Calculated properties

## Sr2Bi2O2Se3 [No. 12], conduction electrons
HSE06 + SOC results
thermoelectric power at 600 K and a carrier density of 1e+18 cm⁻³: -624 μV/K
thermoelectric power at 600 K and a carrier density of 1e+19 cm⁻³: -426 μV/K
thermoelectric power at 600 K and a carrier density of 1e+20 cm⁻³: -230 μV/K
thermoelectric power at 600 K and a carrier density of 1e+21 cm⁻³: -61 μV/K

## CdGeP2 chalcopyrite, conduction electrons
r2SCAN + SOC results
thermoelectric power at 600 K and a carrier density of 1e+18 cm⁻³: -366 μV/K
thermoelectric power at 600 K and a carrier density of 1e+19 cm⁻³: -221 μV/K
thermoelectric power at 600 K and a carrier density of 1e+20 cm⁻³: -176 μV/K
thermoelectric power at 600 K and a carrier density of 1e+21 cm⁻³: -93 μV/K

## baylissite (K2Mg(CO3)2·4H2O), valence-band holes
r2SCAN + SOC results
remark: The holes are so heavy that they may hop rather than move in bands, which the calculation assumes
thermoelectric power at 600 K and a carrier density of 1e+18 cm⁻³: 857 μV/K
thermoelectric power at 600 K and a carrier density of 1e+19 cm⁻³: 659 μV/K
thermoelectric power at 600 K and a carrier density of 1e+20 cm⁻³: 460 μV/K
thermoelectric power at 600 K and a carrier density of 1e+21 cm⁻³: 258 μV/K

## Sc3PbB [Pm-3m], holes
r2SCAN + SOC results
remark: The undoped crystal's own electrons and holes change the coefficient by 10 μV/K or more up to 10²¹ per cm³ at 300 K, up to 10²¹ at 600 K and up to 10²¹ at 900 K, and the second set's often at heavier doping and lower temperature too. Those values hang on the overlap, and on giving electrons and holes the same relaxation time. r2SCAN can close a real gap. HSE06 gives these bands no gap
thermoelectric power at 600 K and a carrier density of 1e+18 cm⁻³: 39 μV/K
thermoelectric power at 600 K and a carrier density of 1e+19 cm⁻³: 40 μV/K
thermoelectric power at 600 K and a carrier density of 1e+20 cm⁻³: 44 μV/K
thermoelectric power at 600 K and a carrier density of 1e+21 cm⁻³: 57 μV/K

## Ag2AlBS4 [No. 82], valence-band holes
r2SCAN + SOC results
thermoelectric power at 600 K and a carrier density of 1e+18 cm⁻³: 741 μV/K
thermoelectric power at 600 K and a carrier density of 1e+19 cm⁻³: 543 μV/K
thermoelectric power at 600 K and a carrier density of 1e+20 cm⁻³: 348 μV/K
thermoelectric power at 600 K and a carrier density of 1e+21 cm⁻³: 169 μV/K

## barium indium gallium sulfide Ba2InGaS5 [No. 36], conduction electrons
HSE06 + SOC results
thermoelectric power at 600 K and a carrier density of 1e+18 cm⁻³: -587 μV/K
thermoelectric power at 600 K and a carrier density of 1e+19 cm⁻³: -389 μV/K
thermoelectric power at 600 K and a carrier density of 1e+20 cm⁻³: -195 μV/K
thermoelectric power at 600 K and a carrier density of 1e+21 cm⁻³: -47 μV/K

## cerium hafnium oxide CeHf7O16 [No. 1], conduction electrons
r2SCAN + SOC results
remark: The electrons are so heavy that they may hop rather than move in bands, which the calculation assumes
thermoelectric power at 600 K and a carrier density of 1e+18 cm⁻³: -809 μV/K
thermoelectric power at 600 K and a carrier density of 1e+19 cm⁻³: -611 μV/K
thermoelectric power at 600 K and a carrier density of 1e+20 cm⁻³: -412 μV/K
thermoelectric power at 600 K and a carrier density of 1e+21 cm⁻³: -213 μV/K

## beta-TaON [P21/c], holes
r2SCAN + SOC results
thermoelectric power at 600 K and a carrier density of 1e+18 cm⁻³: 784 μV/K
thermoelectric power at 600 K and a carrier density of 1e+19 cm⁻³: 586 μV/K
thermoelectric power at 600 K and a carrier density of 1e+20 cm⁻³: 389 μV/K
thermoelectric power at 600 K and a carrier density of 1e+21 cm⁻³: 207 μV/K

## Rb2AgPS4 [No. 2], valence-band holes
HSE06 + SOC results
thermoelectric power at 600 K and a carrier density of 1e+18 cm⁻³: 743 μV/K
thermoelectric power at 600 K and a carrier density of 1e+19 cm⁻³: 545 μV/K
thermoelectric power at 600 K and a carrier density of 1e+20 cm⁻³: 347 μV/K
thermoelectric power at 600 K and a carrier density of 1e+21 cm⁻³: 156 μV/K

## calcium nickel carbide Ca4Ni3C5 [No. 12], valence-band holes
r2SCAN + SOC results
remark: The undoped crystal's own electrons and holes change the coefficient by 10 μV/K or more up to 10²¹ per cm³ at 300 K, up to 10²¹ at 600 K and up to 10²¹ at 900 K, and the second set's often at heavier doping and lower temperature too. Those values, of which some even have their sign reversed, hang on the overlap, and on giving electrons and holes the same relaxation time. r2SCAN can close a real gap. HSE06 gives these bands no gap
thermoelectric power at 600 K and a carrier density of 1e+18 cm⁻³: -12 μV/K
thermoelectric power at 600 K and a carrier density of 1e+19 cm⁻³: -12 μV/K
thermoelectric power at 600 K and a carrier density of 1e+20 cm⁻³: -12 μV/K
thermoelectric power at 600 K and a carrier density of 1e+21 cm⁻³: -14 μV/K

## silver bismuth tungsten oxide AgBiW2O8 [No. 12], conduction electrons
r2SCAN + SOC results
thermoelectric power at 600 K and a carrier density of 1e+18 cm⁻³: -665 μV/K
thermoelectric power at 600 K and a carrier density of 1e+19 cm⁻³: -467 μV/K
thermoelectric power at 600 K and a carrier density of 1e+20 cm⁻³: -270 μV/K
thermoelectric power at 600 K and a carrier density of 1e+21 cm⁻³: -90 μV/K

## SrTiO3 [Imma], holes
HSE06 + SOC results
thermoelectric power at 600 K and a carrier density of 1e+18 cm⁻³: 808 μV/K
thermoelectric power at 600 K and a carrier density of 1e+19 cm⁻³: 610 μV/K
thermoelectric power at 600 K and a carrier density of 1e+20 cm⁻³: 412 μV/K
thermoelectric power at 600 K and a carrier density of 1e+21 cm⁻³: 218 μV/K